Simulation summary

Mn3Fe [Cmcm]; r²SCAN; volume-normalized absorption cross section of a small nanosphere in water (400–700 nm): 12 μm²/μm³; volume-normalized absorption cross section of a small nanosphere in water (700–1350 nm): 4.4 μm²/μm³
Mg2Rh3Sb [Cmmm]; r²SCAN; Fermi-level density of states g(EF) in the presence of SOC: 0.40 per eV per atom
K2Se2 [P-62m]; r2SCAN+rVV10; mean atomic volume: 33.8 A^3/atom
Ni3Rh2 [I4/mmm]; r²SCAN; average Bader volume of Ni: 10.7 Å³; average Bader volume of Rh: 14.2 Å³
TlPbVBr6 [P312]; r2SCAN+U+rVV10; nearest-neighbour V–Br distance: 2.56 angstrom; nearest-neighbour Pb–Br distance: 3.00 angstrom; nearest-neighbour Tl–Br distance: 3.25 angstrom
Cs2Bi2ZnSe5 [Pnma]; r2SCAN+SOC; spin splitting ΔEVB: 0.00 meV; valence-band linear Rashba/Dresselhaus spin-splitting coefficient: 0.00 eV Å; conduction-band spin splitting: 0.00 meV; k-linear conduction-band spin-splitting coefficient: 0.00 eV Å
Mg4Zr5 [I4/mmm]; r²SCAN; maximum ρλ over the transport axes: 28.0 ×10⁻¹⁶ Ω m²
Ca2Pd4InGe3 [P-4m2]; r²SCAN; average partial charge on calcium by Bader partitioning: 1.45 e; average partial charge on palladium by Bader partitioning: -0.77 e; average partial charge on indium by Bader partitioning: 0.40 e; average partial charge on germanium by Bader partitioning: -0.07 e
LiCrO2 [Fd-3m]; r2SCAN+U; density-of-states mass of conduction electrons: 8.5 mₑ; conduction band effective density of states Nc at 300 K: 6.2e+20 per cm³; energy of the next same-spin conduction band above the lowest conduction band: 0.00 eV; effective mass (holes): 3.8 mₑ; valence-band density-of-states effective mass: 3.9 mₑ; effective DOS Nv (T = 300 K): 2e+20 per cm³
Zr6PdAl2 [P-62m]; r²SCAN; ε′(633 nm): 2.5; imaginary part of the relative permittivity at 633 nm: 26
ScMg2Ag8 [C2/m]; r²SCAN; ΔEf: -0.15 eV atom⁻¹
MgTa2Ir3 [P4/mmm]; r²SCAN; Ta 5d orbital occupancy per atom: 3.9; occupied Ta 5d band centre relative to EF: -3.41 eV; Ir 5d orbital occupancy per atom: 8.0; occupied Ir 5d band centre relative to EF: -3.37 eV